{"formula": "gas-phase reaction Fe(dmamp)2 → Fe(dmamp) + dmamp", "case": "dmamp: 1-dimethylamino-2-methyl-2-propoxo", "xc": "a collision-limit estimate on ωB97M(2)//PBE0-D3(BJ)", "remark": "not checked against measurements; the functionals disagree widely; a ground state's spin is unsure", "log10 of an upper bound on the high-pressure rate constant in s⁻¹ (200 °C)": -30.3, "log10 of an upper bound on the high-pressure rate constant in s⁻¹ (300 °C)": -21.2, "log10 of an upper bound on the high-pressure rate constant in s⁻¹ (400 °C)": -14.8}
{"formula": "the gas-phase reaction SeMe(iBu) → SeMe + iBu", "xc": "a collision-limit estimate on ωB97M(2)//PBE0-D3(BJ)", "remark": "not checked against measurements", "log10 of an upper bound on the high-pressure rate constant in s⁻¹ (200 °C)": -10.3, "log10 of an upper bound on the high-pressure rate constant in s⁻¹ (300 °C)": -5.2, "log10 of an upper bound on the high-pressure rate constant in s⁻¹ (400 °C)": -1.5}
{"formula": "the gas-phase reaction Ni(CO)3(NCMe) → Ni(CO)2(NCMe) + CO", "case": "NCMe: acetonitrile", "xc": "a collision-limit estimate on PBE0-D3(BJ)", "remark": "not checked against measurements", "log10 of an upper bound on the high-pressure rate constant in s⁻¹ (200 °C)": 7.1, "log10 of an upper bound on the high-pressure rate constant in s⁻¹ (300 °C)": 9.1, "log10 of an upper bound on the high-pressure rate constant in s⁻¹ (400 °C)": 10.4}
{"formula": "gas-phase reaction ZnMe(acac) → Zn(acac) + Me", "case": "acac: acetylacetonato", "xc": "a collision-limit estimate on ωB97M(2)//PBE0-D3(BJ)", "remark": "not checked against measurements", "log10 of an upper bound on the high-pressure rate constant in s⁻¹ (200 °C)": -16.9, "log10 of an upper bound on the high-pressure rate constant in s⁻¹ (300 °C)": -10.8, "log10 of an upper bound on the high-pressure rate constant in s⁻¹ (400 °C)": -6.5}